* Cs2WBr6 [Fm-3m]: r2SCAN+U+rVV10 energy above hull 0.0 meV/atom, density 5.07 g/cm³
* Zn2PdBa [Cmcm]: r2SCAN shear modulus 20.4 GPa, Young's modulus 53.6 GPa, Poisson ratio 0.31, density 6.63 g/cm³, hydrostatic bulk modulus 47.0 GPa, universal anisotropy index 0.76
* Al5Ag3La2 [P-4m2]: r2SCAN volume 22 Å³ per atom
* NbHfTe4 [P-3m1]: r2SCAN+rVV10 bulk modulus 30 GPa
* Al3FeSr2O8 [P21]: r2SCAN+U elastic constant (C44) 47.5 GPa, elastic constant (C55) 54.1 GPa, elastic constant (C66) 36.7 GPa, elastic constant (C15) 6.5 GPa, elastic constant (C25) -2.6 GPa, elastic constant (C35) 0.7 GPa
* Pt2CeGe2 [P4/nmm]: r2SCAN density 11.7 g/cm³
* Ca2Ni4AlP3 [P-4m2]: r2SCAN quadrupole coupling size (Al) 10.9 MHz, highest NQR line (Al) 3.27 MHz
* Cu2PS4 [I-42m]: r2SCAN mean Bader charge (Cu) 0.64 e, mean Bader charge (P) 1.46 e, mean Bader charge (S) -0.68 e
* Ga3Ta5B [P63/mcm]: r2SCAN interband ε2 (0.5 eV) 71, interband ε2 (0.75 eV) 41, interband ε2 (1 eV) 30, interband ε2 (1.25 eV) 23, interband ε2 (1.5 eV) 24, interband ε2 (2 eV) 22
* Ir4La2SbAs3 [P-4m2]: r2SCAN electrons per atom (filled shells, La 5d) 2.2, band centre from the Fermi level (filled shells, La 5d) -2.91 eV, electrons per atom (filled shells, La 4f) 0.2, band centre from the Fermi level (filled shells, La 4f) -1.98 eV, electrons per atom (filled shells, Ir 5d) 8.0, band centre from the Fermi level (filled shells, Ir 5d) -3.17 eV
* PbBa2B6O12 [R-3]: r2SCAN hole mass (in the ab plane) 2.0 m_e, hole mass (along c) 7.5 m_e
* K3CmO3 [Imma]: HSE06 calculated least direct gap 1.99 eV
* Ca2Ag4ZnAl3 [P-4m2]: r2SCAN interband ε2 (3 eV) 3.5, interband ε2 (5 eV) 4.5
* Tl3Ce2USe6 [C2/m]: r2SCAN+rVV10 hole mass (along b) 7.0 m_e, hole mass (along a) 7.8 m_e
* GaFrSe2 [C2/c]: r2SCAN+rVV10 distance to the next valence band 0.08 eV
* Ag4IrSc5 [P4/mmm], Ir-193 Mossbauer data: r2SCAN isomer shift against Ir metal (Ir) 1.51 mm/s
* TiZnSr2S5 [Cmc21]: r2SCAN hole mass (along a) 0.94 m_e, hole mass (along c) 0.95 m_e, hole mass (along b) 1.9 m_e
* W6PCl17 [C2]: r2SCAN+U+rVV10 electron effective mass 42.00 electron masses
* AgMgY2 [P4/mmm]: r2SCAN volume 25 Å³ per atom
* Y4SiAs2S [P2/m]: r2SCAN colour CIELAB (L*) 65, colour CIELAB (a*) 0.00, colour CIELAB (b*) 1, colour CIELAB (C*) 1
* C2H6BiN9OS [P-1]: r2SCAN+rVV10 shifted to the HSE06 gap refractive index at long wavelengths 2.04, electronic permittivity 4.18, refractive index at 589 nm 2.13, birefringence at long wavelengths 0.552, birefringence at 589 nm 0.628, Abbe number 16
* Sr8As5I [I-4]: r2SCAN + spin-orbit coupling r2SCAN gap with the coupling 1.85 eV
* C17H10F6N2NiOS2 [P-1]: r2SCAN+rVV10 formation energy -0.4 eV per atom
* Li4Cu3MnO8 [R-3m]: r2SCAN+U volume 9 Å³ per atom